Calculated properties

We ran r2SCAN+rVV10 on the etch step (*O)SiF3 + HCl(g) → *OH + SiClF3(g) (HCl breaking the last Si-O back bond; once the site has reacted with 2 HF) on α-cristobalite SiO2(101) with 4.9 × 10¹⁴ NH2 cm⁻² (periodic slab with a lateral area of 1.63 nm²) (remark: a proton is already shared or passed in the adsorbed state; the surface is metastable, as it has a lower form) and found that its change in zero-point energy from the adsorbed reactant to the transition state is -0.11 eV and its ZPE correction to the reactant adsorption energy is 0.15 eV.